Calculated properties

compound; symmetry; functional; reflectance (450 nm) [%]; reflectance (550 nm) [%]; reflectance (633 nm) [%]; reflectance (650 nm) [%]
cubic Hf2TaN4; #227; r2SCAN; 21; 14; 9; 10
orthorhombic La3Pt2Sn7; #65; r2SCAN; 55; 56; 58; 59
orthorhombic Sr3In4Bi4; #71; r2SCAN+rVV10; 56; 53; 52; 52
orthorhombic Ca2MgAl2; #71; r2SCAN; 59; 66; 70; 70
tetragonal MgPt6Sb; #123; r2SCAN; 59; 67; 60; 60
CaMn3Ge2; P63/mmc; r2SCAN; 37; 43; 39; 38
hexagonal TmNiIn; #189; r2SCAN; 47; 52; 50; 50
tetragonal HfTcSn; #139; r2SCAN; 47; 49; 49; 50
monoclinic Sr2Au6ZnGe; #12; r2SCAN; 60; 60; 66; 67
Co4BP3; Pm; r2SCAN; 45; 50; 50; 50
rhombohedral NbNi4Zn3; #166; r2SCAN; 58; 60; 60; 59
tetragonal La2Au4Sn3Ge; #115; r2SCAN; 56; 56; 56; 56